Ag3AuCu2Ga4 [Amm2, #38] / DFT (r2SCAN) / mean distance from Au to its 10 nearest neighbours: 2.785 Å